Computed values

DFT-r2SCAN gives Sc3Ni4As4 in Immm, No. 71 an imaginary dielectric function ε2 (interband only) at 0.5 eV of 25, an imaginary dielectric function ε2 (interband only) at 0.75 eV of 27, an imaginary dielectric function ε2 (interband only) at 1 eV of 22, an imaginary dielectric function ε2 (interband only) at 1.25 eV of 21, an imaginary dielectric function ε2 (interband only) at 1.5 eV of 19 and an imaginary dielectric function ε2 (interband only) at 2 eV of 19.